According to transition-state theory on RPBE//r2SCAN+rVV10, the reaction O-H* + O-Cu(acac)* → (O)2Cu* + Hacac (later ligand exchange; following O-H* + Cu(acac)2 → O-Cu(acac)* + Hacac; the grafted Cu is bonded to one O and one OH of the surface) on amorphous SiO2 surface with an OH density of 4.1 nm⁻² (1.45 nm² slab cell) (remark: r2SCAN+rVV10 missed its lab check on barriers; may be largely strain; one patch of a glass that a learned potential made; the products lie above the transition state) has a decadic logarithm of the kinetic constant for passing over the barrier, k in s⁻¹, at 100 °C of 2.2, a decadic logarithm of the kinetic constant for passing over the barrier, k in s⁻¹, at 200 °C of 4.2, a decadic logarithm of the kinetic constant for passing over the barrier, k in s⁻¹, at 300 °C of 5.6 and a decadic logarithm of the kinetic constant for passing over the barrier, k in s⁻¹, at 400 °C of 6.5.

At the transition-state theory on RPBE//r2SCAN+rVV10 level, the etch step (*Si)2(*SiI)SiI + Br(g) → (*Si)2SiIBr + *SiI• (Br• breaking the Si-Si dimer bond) on Si(100)-(2×1), with one I on each dimer atom (1.18 nm² cell) (remark: r2SCAN+rVV10 missed its lab check on barriers; includes the strain of a crowded layer; semilocal DFT tends to lower or remove radicals' barriers) shows a lg(k/s⁻¹) at 25 °C, reactant already adsorbed of -14.4, a lg(k/s⁻¹) at 250 °C, reactant already adsorbed of -3.2 and a lg(k/s⁻¹) at 600 °C, reactant already adsorbed of 2.8.

At the transition-state theory on ωB97M-V//r2SCAN+rVV10 with a CCSD(T) cluster correction level, the etch step (*N)2(*NH)SiF + HF(g) + NH3(g) → (*N)2SiF2···*NH2 + NH3(g) (HF adding across the Si-N back bond (to *NH), with NH3 as the proton's relay) on OH/NH-terminated β-Si3N4(0001) (6.0 and 6.0 nm⁻², respectively) (lateral cell area of 1.50 nm²) (remark: r2SCAN+rVV10 missed its lab check on barriers; a lower path may exist; the surface is metastable, as it has a lower form) shows a lg(k/s⁻¹) at 25 °C, reactant already adsorbed of -16.2, a lg(k/s⁻¹) at 250 °C, reactant already adsorbed of -3.9 and a lg(k/s⁻¹) at 600 °C, reactant already adsorbed of 2.7.

At the transition-state theory on HSE06-D3(BJ)//r2SCAN+rVV10 level, the reaction C3H7* → H* + C3H6(g) (β-hydride elimination; the group's β H atom goes to a surface Ge atom that is two bonds from its site) at the two atoms of one dimer (Ge-C3H7 and Ge-H) on otherwise clean Si(001)-2×1, with its top layer of Ge (2.36 nm² cell) (remark: not checked against measurements; a spin crossing wasn't calculated; a state with two lone dangling bonds may have a lower, spin-polarized form; the products lie above the transition state) shows a barrier-crossing rate constant at 400 °C expressed as log10(k/s⁻¹) of 0.6, a barrier-crossing rate constant at 600 °C expressed as log10(k/s⁻¹) of 3.4, a barrier-crossing rate constant at 800 °C expressed as log10(k/s⁻¹) of 5.2 and a barrier-crossing rate constant at 1000 °C expressed as log10(k/s⁻¹) of 6.5.